{"formula": "FePt₂Ni", "case": "(100)-oriented slab, ~9 Å thick, outermost Fe replaced by Mn", "xc": "HSE06", "WF [eV]": 4.62}
{"formula": "CsInBiH", "sg": "P3m1", "case": "(112̄0) surface plane, film 7.1 angstroms in thickness", "xc": "HSE06", "γ_surf [J/m²]": 0.29}